Calculations on trigonal KAl(SO₄)₂ (P3̄) with HSE06 yield a calculated minimum vertical gap between the valence and conduction bands of 8.26 eV.
Calculations on orthorhombic Sr₂CdAs₂ (Pmmn) with HSE06 yield a magnetization M of 0.0 μ_B/atom.